DFT results

r2SCAN meta-GGA run on KZnAs in P63/mmc finished: formation energy per atom = -0.61 eV per atom
DFT (PBEsol) run on Sm₈Pd₇TlSb₁₆ (samarium palladium thallium antimonide) in #119 finished: formation energy per atom = -0.82 eV per atom